- ScRuSn2 intermetallic (Pnma, no. 62): r2SCAN formation energy -0.39 eV per atom
- barium copper niobium oxide (BaCu3NbO5) (I4mm, no. 107): r2SCAN formation energy -1.69 eV per atom
- Na2AgSiO4 (P4/nmm, no. 129): r2SCAN formation energy -1.82 eV per atom
- LaMgCo2 intermetallic (Pmma, no. 51): r2SCAN formation energy -0.03 eV per atom
- gallium phosphide (Ga3P4) (P1, no. 1): r2SCAN+rVV10 formation energy -0.41 eV per atom
- Na2HfS3 (C2/m): HSE06 formation energy -1.63 eV per atom
- FeRu3 (P63/mmc): r2SCAN formation energy 0.10 eV per atom
- ZnSn2SiO5 (P21, no. 4): r2SCAN+rVV10 formation energy -1.98 eV per atom
- BaAl2TeO6 (Pc): r2SCAN formation energy -2.54 eV per atom
- sodium lithium gallium telluride (NaLi3Ga4Te8) (P-4, no. 81): HSE06 formation energy -0.73 eV per atom
- indium tungsten nitride (In2WN4) (I-4, no. 82): r2SCAN formation energy -0.09 eV per atom
- titanium manganese iron carbide (Ti3MnFe2C) (Fd-3m, no. 227): r2SCAN formation energy -0.36 eV per atom
- scandium titanium nitride (Sc8Ti10N21) (C2/m, no. 12): r2SCAN formation energy -1.87 eV per atom
- Ca5Bi6NiO12Cl6 (Pm, no. 6): r2SCAN+rVV10 formation energy -2.11 eV per atom
- scandium ruthenium molybdenum oxide (ScRuMoO6) (P-421m, no. 113): r2SCAN formation energy -2.31 eV per atom
- gold aluminum phosphide (Au6AlP3) (P-1, no. 2): r2SCAN+rVV10 formation energy -0.07 eV per atom